According to GGA-PBEsol, BaIrPdO6 (P312, No. 149) has a density of states within about 0.2 eV of the Fermi level of 0.480 states/eV per atom, a spin polarisation near the Fermi level of 2.70 %, a shear modulus (Hill average) of 33.55 GPa, a Young's modulus (Hill average) of 89.88 GPa, an elastic constant C11 of 173.2 GPa and an elastic constant C12 of 97.18 GPa.

At the r²SCAN level, the (10-10) surface of CaLa2Ag6 (P6/mmm) (7.1 Å film) (remark: doubtful) shows a density of states within about 0.2 eV of the Fermi level of 0.784 states/eV per atom.

According to r²SCAN+D3(BJ)-ATM, Sr2AgAl(010) (P2_1/m, No. 11) (9.3 Å slab) has a density of states within about 0.2 eV of the Fermi level of 0.744 states/eV per atom.

At the r²SCAN+rVV10 level, Hf4Ru3Ir (I4/mmm, No. 139) shows a density of states within about 0.2 eV of the Fermi level of 0.497 states/eV per atom.

According to GGA-PBEsol, AgInBi(100) (Immm, No. 71) (8.3 Å slab) (remark: doubtful) has a density of states within about 0.2 eV of the Fermi level of 0.509 states/eV per atom.

At the r²SCAN level, Pt3Ni4(010) (Immm, No. 71) (3.6 Å slab) shows a density of states within about 0.2 eV of the Fermi level of 1.126 states/eV per atom, a spin polarisation near the Fermi level of -64.45 % and a largest spin moment on one atom of 1.051 μB.

At the GGA-PBEsol level, La4RhPd(101) (P4/mcc, No. 124) (4.7 Å slab) shows a density of states within about 0.2 eV of the Fermi level of 1.151 states/eV per atom.

At the mBEEF level, Ba3Ag2Sn2 (C2/m) shows a density of states within about 0.2 eV of the Fermi level of 0.574 states/eV per atom.

At the BEEF-vdW level, Y6C2N(010) (C2/m, No. 12) (3.5 Å slab) shows a density of states within about 0.2 eV of the Fermi level of 1.027 states/eV per atom.

According to HSE06, SrCu3(11-20) (P6_3/mmc, No. 194) (10.4 Å slab) (remark: doubtful) has a density of states within about 0.2 eV of the Fermi level of 0.449 states/eV per atom.

According to HSE06, Y6RhZn5(010) (Cmmm, No. 65) (7.4 Å slab) has a density of states within about 0.2 eV of the Fermi level of 0.666 states/eV per atom.

According to LDA, a (110) film of WCr3 (about 8 Å thick, with Fe for the outermost Cr) has a density of states within about 0.2 eV of the Fermi level of 1.260 states/eV per atom, a spin polarisation near the Fermi level of 0.59 % and a largest spin moment on one atom of 2.468 μB.

According to r²SCAN+SOC, LaZnRhGe2(100) (I-4m2, No. 119) (8.3 Å slab) has a density of states within about 0.2 eV of the Fermi level of 0.537 states/eV per atom.

According to vdW-DF2, the (110) surface of RhCu8 (I4/mmm) (21.5 Å film) has a density of states within about 0.2 eV of the Fermi level of 0.431 states/eV per atom.

According to SOGGA, CoNi2Al4(001) (C2/m, No. 12) (12.4 Å slab) has a density of states within about 0.2 eV of the Fermi level of 0.603 states/eV per atom.

According to BEEF-vdW, the (001) surface of Mg8Rh2Au (C2/m) (6.2 Å film) has a density of states within about 0.2 eV of the Fermi level of 0.465 states/eV per atom.

According to r²SCAN+SOC, ordered Sr1.5Ca0.5Zn(110) (P4mm, No. 99) (5.4 Å slab) has a density of states within about 0.2 eV of the Fermi level of 1.073 states/eV per atom.

At the r²SCAN level, the (100) surface of Zr2NiCu (P21/m) (9.9 Å film) shows a density of states within about 0.2 eV of the Fermi level of 0.883 states/eV per atom.

At the HSE06 level, Ca3Au9Sn2(001) (C2/m, No. 12) (13.4 Å slab) (remark: doubtful) shows a density of states within about 0.2 eV of the Fermi level of 0.333 states/eV per atom.

At the MS-B86bl level, TiCrC(11-20) (R3m, No. 160) (10.3 Å slab) shows a density of states within about 0.2 eV of the Fermi level of 0.812 states/eV per atom.

According to r²SCAN, MnFe2Ni3(101) (P4/mmm, No. 123) (7.2 Å slab) has a density of states within about 0.2 eV of the Fermi level of 0.565 states/eV per atom, a spin polarisation near the Fermi level of -45.51 % and a largest spin moment on one atom of 3.768 μB.

At the optB88-vdW level, a (001) film of YZn3 (about 10 Å thick) shows a density of states within about 0.2 eV of the Fermi level of 0.707 states/eV per atom.

According to GGA-PBEsol, ScZrBi (P4/nmm, No. 129) has a density of states within about 0.2 eV of the Fermi level of 0.920 states/eV per atom, a shear modulus (Hill average) of 29.11 GPa, a Young's modulus (Hill average) of 78.27 GPa, an elastic constant C11 of 97.19 GPa, an elastic constant C12 of 75.85 GPa and an elastic constant C13 of 65.52 GPa.

According to r²SCAN, BaAg2In2(100) (P4/nmm, No. 129) (4.8 Å slab) has a density of states within about 0.2 eV of the Fermi level of 0.609 states/eV per atom.

According to GGA-PBEsol, a slab model of the (11-20) surface of FePt2Au (t ≈ 8 Å, outermost Au atoms replaced with Cu) has a density of states within about 0.2 eV of the Fermi level of 0.773 states/eV per atom, a spin polarisation near the Fermi level of -37.25 % and a largest spin moment on one atom of 3.114 μB.

At the GGA-PBEsol level, a slab model of the (100) surface of Mn2AlSi (around 8 Å in thickness, indices relative to the ordered structure's axes, outermost Al exchanged for Ga) shows a density of states within about 0.2 eV of the Fermi level of 0.691 states/eV per atom, a spin polarisation near the Fermi level of -3.23 % and a largest spin moment on one atom of 2.855 μB.

According to WC, a (100) film of Pd8SbTe2 (about 7 Å thick (on the ordered crystal's own axes), with Se for the outermost Te) has a density of states within about 0.2 eV of the Fermi level of 0.428 states/eV per atom.

According to r²SCAN, Ta2NbRu2Cu(110) (P4mm, No. 99) (6.4 Å slab) has a density of states within about 0.2 eV of the Fermi level of 0.605 states/eV per atom.

At the r²SCAN level, a slab model of the (0001) surface of Ti4In3 (~12 Å thick ({0001} of the parent hexagonal lattice), outermost In replaced by Mg) (remark: doubtful) shows a density of states within about 0.2 eV of the Fermi level of 0.772 states/eV per atom, a spin polarisation near the Fermi level of -14.72 % and a largest spin moment on one atom of 1.605 μB.

According to r²SCAN, MnFe3PtNi3 (Imm2, No. 44) has a density of states within about 0.2 eV of the Fermi level of 0.598 states/eV per atom, a spin polarisation near the Fermi level of -54.10 % and a largest spin moment on one atom of 3.699 μB.

At the LDA level, a slab model of the (100) surface of Ni5Ge (t ≈ 11 Å, outermost Ni atoms replaced with Co) shows a density of states within about 0.2 eV of the Fermi level of 1.435 states/eV per atom, a spin polarisation near the Fermi level of -53.99 % and a largest spin moment on one atom of 1.513 μB.

According to LDA, Ru3Ir(11-20) (P-6m2, No. 187) (8.1 Å slab) has a density of states within about 0.2 eV of the Fermi level of 1.454 states/eV per atom.